Simulation summary

Q: What does SCAN give for CO2 (Cmce)?
A: The theoretical direct band gap is 7.868 eV.